compound  space group  theory  total magnetic moment per atom [μB/atom]
YAuZn  P63/mmc  PBE  0.0
trirutile-type Al2TeO6  -  r2SCAN  0.0
AgAlO2  Pna2_1  r2SCANh  0.0
NaMnAs  P-62m  r2SCAN  0.0
CaNi2CoO6  C2/m  r2SCAN  0.0
Cs2PbF6  P-62m  HSEsol  0.0
ScCd3  Pm-3m  r2SCAN  0.0
Cs4PdPb4Te  C2/m  r2SCAN+rVV10  0.0